Simulation summary

- Ti3RuRh2SiP2 in Amm2: r2SCAN+rVV10 modulus of rigidity (G) 102 GPa, Young's modulus E 265 GPa
- hexagonal Hf3Ta2Si3B in P63/mcm: r²SCAN K_0 190 GPa
- B1 zinc(II) oxide: r²SCAN mass per unit volume 6.95 g/cc, energy relative to competing phases 101 meV/atom; vs measured: density 6.91 g/cm³ (rock salt)
- orthorhombic YB2C in Pbam, spin-orbit: if heavy: r²SCAN line resistivity at 8 nm linewidth and 300 K (square cross-section, r2SCAN with any spin-orbit coupling correction) 37.9 uOhm cm
- triclinic Pd7Au2O10 in P-1: Meep, on r2SCAN wire grid polarizer contrast ratio at 193 nm 26.0 dB, wire-grid polarizer transmittance at 193 nm 28 %
- rhombohedral LiTaO2 in R3m: HSE computed smallest direct band-gap energy E_g,dir 2.76 eV, computed electronic band gap E_g with SOC included 2.53 eV, mass per unit volume 9.55 g/cc, energy relative to competing phases 25 meV/atom
- monoclinic Se2S in C2: strained cells' stresses (r2SCAN) longitudinal elastic modulus (AMSET input) 22 GPa
- monoclinic GaRuO4 in P21/c: r²SCAN Λ_50 at 300 K (phonon BTE, r2SCAN) 55.0 nm, r2SCAN BTE 4ph share of heat-carrying phonon scattering at T = 300 K 4.0 %, r2SCAN lattice thermal conductivity to linear CTE ratio κ_L/α at 300 K 3.23 MW/m